When single Pd atom on freestanding GaS monolayer with one S vacancy in the top S layer is calculated with RPBE on r²SCAN+rVV10 geometries (remark: not checked against measurements), the penetration barrier through the sheet from the most stable site is 3.04 eV.
When one Re atom on free-standing monolayer 1H-MoTe2 with one Mo vacancy is calculated with HSE06+rVV10 on r²SCAN+rVV10 geometries (remark: not checked against measurements; leaving the opening costs more), the penetration barrier through the sheet from the most stable site is 6.87 eV.
When one Si atom on free-standing monolayer h-BN with a divacancy is calculated with HSE06-D3(BJ) on r²SCAN+rVV10 geometries (remark: r2SCAN+rVV10 missed the one such barrier measured; only between two bound sites, not for getting free; leaving the opening costs more; partly strain, at r2SCAN+rVV10's lattice constant), the barrier to pass through the sheet from its deepest site is 0.83 eV.